| formula | system | functional | d(B-N) to the leaving ligand in the reactant [Å] | total bond order to the leaving ligand (Wiberg-Mayer analysis) | relaxed force constant (1/compliance constant) of the scissile bond [N/m] | q_Bader(LG), reactant (LG = leaving group) [e] | vertical bond dissociation energy, electronic energy only [kJ/mol] |
|---|---|---|---|---|---|---|---|
| the gas-phase reaction BCl2(hmds) → BCl2 + hmds | hmds: bis(trimethylsilyl)amido | PBE0-D3(BJ) | 1.397 | 1.29 | 594 | -0.70 | 581 |